Calculated properties

crystal & space group & case & method & remark & result & expt. \\
\hline
KLiTe & P-6m2 & - & GGA-PBEsol & - & lowest Γ-point phonon frequency excluding acoustic modes (imaginary reported as negative) 92.27 cm^-1; ⟨ε$_∞$⟩ 4.404; static refractive index n(0) averaged over directions 2.099; n$_e$ − n$_o$ -0.073 & - \\
cubic Ni$_2$GeO$_4$ (nickel orthogermanate) & Fd$\bar{3}$m & ε$_{biax}$ = +1% in the (001) plane & PBEsol0 & - & lowest Γ-point phonon frequency excluding acoustic modes (imaginary reported as negative) 166.4 cm^-1 & - \\
tetragonal Ti$_2$Ir & I4/mcm & at the lattice parameters of Zr$_2$Ir & GGA-PBEsol & - & lowest Γ-point phonon frequency excluding acoustic modes (imaginary reported as negative) 71.00 cm^-1 & - \\
tetragonal CdSnSe$_2$ & P4/mmm & at the lattice parameters of CdHgSe$_2$ & PET-OMat-S (machine-learned potential) & - & lowest Γ-point phonon frequency excluding acoustic modes (imaginary reported as negative) 42.42 cm^-1 & - \\
tetragonal Mn$_3$Pt$_2$ & P4/mmm & uniaxially strained by -1% along [100] & PET-OMat-S (machine-learned potential) & not the ground state & lowest Γ-point phonon frequency excluding acoustic modes (imaginary reported as negative) 42.30 cm^-1 & - \\
3R-NbS2 & R3m & +3% shear strain between [11-20] and [0001] & rVV10 & - & lowest Γ-point phonon frequency excluding acoustic modes (imaginary reported as negative) 201.3 cm^-1 & - \\
A-type yttrium(III) oxide & - & shear strain of +1.8% between the [0001] and [11$\bar{2}$0] directions & r2SCAN meta-GGA & - & lowest Γ-point phonon frequency excluding acoustic modes (imaginary reported as negative) 140.1 cm^-1; ⟨ε$_∞$⟩ 4.112; static refractive index n(0) averaged over directions 2.028 & unstrained Y2O3 (Ia-3): electronic permittivity = 3.72 (square of refractive index), refractive index = 1.914 (ceramic, at 587.6 nm) \\
trigonal Cd$_4$Zn$_4$S$_7$Se & P3m1 & - & GGA-PBEsol & - & lowest Γ-point phonon frequency excluding acoustic modes (imaginary reported as negative) 20.87 cm^-1 & - \\
cubic Cr$_3$Si (trichromium silicide) & Fm$\bar{3}$m & - & r2SCAN meta-GGA & doubtful & lowest Γ-point phonon frequency excluding acoustic modes (imaginary reported as negative) 214.9 cm^-1 & - \\
monoclinic Cs$_2$PbI$_4$ & C2/m & - & MACE-MPA-0 (machine-learned potential) & - & lowest Γ-point phonon frequency excluding acoustic modes (imaginary reported as negative) 25.70 cm^-1 & - \\
tetragonal Ta$_5$V & P4/mmm & - & r2SCAN meta-GGA & - & lowest Γ-point phonon frequency excluding acoustic modes (imaginary reported as negative) 55.12 cm^-1 & - \\
tetragonal ZrTiPd$_2$Si$_4$ & P4mm & - & PET-OMAD-S (machine-learned potential) & - & lowest Γ-point phonon frequency excluding acoustic modes (imaginary reported as negative) 100.0 cm^-1 & - \\
monoclinic Ge$_7$C & Cm & - & GFN1-xTB (tight binding) & - & lowest Γ-point phonon frequency excluding acoustic modes (imaginary reported as negative) -114.1 cm^-1 & - \\
monoclinic CdMg$_3$S$_2$Te$_2$ & Pm & ε$_{biax}$ = +0.75% in the (001) plane & r2SCAN meta-GGA & - & lowest Γ-point phonon frequency excluding acoustic modes (imaginary reported as negative) 43.95 cm^-1; ⟨ε$_∞$⟩ 4.899; static refractive index n(0) averaged over directions 2.213 & - \\
tetragonal BaNi$_2$P$_2$ & I4/mmm & ε$_{biax}$ = +3.6% in the (001) plane & HSE06 hybrid DFT & - & lowest Γ-point phonon frequency excluding acoustic modes (imaginary reported as negative) -76.95 cm^-1 & - \\
monoclinic Sc$_2$Cu$_2$S$_2$TeSe & Cm & - & r2SCAN meta-GGA & - & lowest Γ-point phonon frequency excluding acoustic modes (imaginary reported as negative) 71.71 cm^-1 & - \\
rhombohedral InBPSb & R3m & - & MACE-MPA-0+D3(BJ) (machine-learned potential) & - & lowest Γ-point phonon frequency excluding acoustic modes (imaginary reported as negative) 63.81 cm^-1 & - \\
tetragonal Zr$_2$GaSb$_3$ & P$\bar{4}$m2 & shear strain of +3.6% between the [100] and [001] directions & GGA-PBEsol & - & lowest Γ-point phonon frequency excluding acoustic modes (imaginary reported as negative) 85.20 cm^-1 & - \\
tetragonal InBi (indium monobismuthide) & P4/nmm & - & r2SCAN meta-GGA & doubtful: it relaxed to a cell whose proportions differ from the given one's by over 8% & lowest Γ-point phonon frequency excluding acoustic modes (imaginary reported as negative) 40.87 cm^-1 & - \\
tetragonal TiMo$_4$Al$_3$ & I4/mmm & - & EAM (force field) & - & lowest Γ-point phonon frequency excluding acoustic modes (imaginary reported as negative) 76.94 cm^-1 & - \\
PbCdSe2 & P-4m2 & - & rVV10+SOC & - & lowest Γ-point phonon frequency excluding acoustic modes (imaginary reported as negative) -27.30 cm^-1 & - \\
TaV2N & C2/m & - & GGA-PBEsol & - & lowest Γ-point phonon frequency excluding acoustic modes (imaginary reported as negative) 170.6 cm^-1 & - \\
Ta3Nb2W & Cmmm & - & PET-MAD-S 1.6 (machine-learned potential) & - & lowest Γ-point phonon frequency excluding acoustic modes (imaginary reported as negative) 75.80 cm^-1 & - \\
AuPd2In & P4/mmm & - & GGA-PBEsol & - & lowest Γ-point phonon frequency excluding acoustic modes (imaginary reported as negative) 101.0 cm^-1; phonon contribution to the basal-plane electrical resistivity at room temperature 10.55 μΩ·cm; phonon resistivity ρ$_{ph}$ parallel to c at room temperature 7.094 μΩ·cm; electron-phonon coupling strength λ 0.119; electron mean free path (EMFP) at room temperature 27.75 nm & - \\
δ′-NbN & P63/mmc & +0.5% biaxial strain in the (11-20) plane & GGA-PBEsol & - & lowest Γ-point phonon frequency excluding acoustic modes (imaginary reported as negative) 173.9 cm^-1 & - \\
BaAlCu2 & R3m & - & HSE06 hybrid DFT & - & lowest Γ-point phonon frequency excluding acoustic modes (imaginary reported as negative) 47.58 cm^-1 & - \\
NiAgIn4 & P4/mmm & at 6 GPa & PET-OMat-S (machine-learned potential) & - & lowest Γ-point phonon frequency excluding acoustic modes (imaginary reported as negative) 84.97 cm^-1 & - \\
monoclinic CoNi$_3$Al$_2$ & P2/m & - & SevenNet-l3i5 (machine-learned potential) & - & lowest Γ-point phonon frequency excluding acoustic modes (imaginary reported as negative) 110.3 cm^-1 & - \\
triclinic Ag$_2$Al$_2$Se$_2$TeS & P1 & at p = 4 GPa & GGA-PBEsol & - & lowest Γ-point phonon frequency excluding acoustic modes (imaginary reported as negative) 25.17 cm^-1; ⟨ε$_∞$⟩ 7.934; static refractive index n(0) averaged over directions 2.817 & - \\
monoclinic AgMnO$_2$ & C2/m & ε$_{biax}$ = -2% in the (100) plane & PET-OMat-S (machine-learned potential) & not the ground state & lowest Γ-point phonon frequency excluding acoustic modes (imaginary reported as negative) 81.61 cm^-1 & - \\
trigonal MgHg$_2$Zn$_3$S$_6$ & P3m1 & - & MACE-MPA-0+D3(BJ) (machine-learned potential) & - & lowest Γ-point phonon frequency excluding acoustic modes (imaginary reported as negative) 21.12 cm^-1 & - \\
AcZn2PN4 & I-42m & +2.25% biaxial strain in the (100) plane, other dimensions held & r2SCAN meta-GGA & - & lowest Γ-point phonon frequency excluding acoustic modes (imaginary reported as negative) 133.3 cm^-1; ⟨ε$_∞$⟩ 6.198; static refractive index n(0) averaged over directions 2.490 & - \\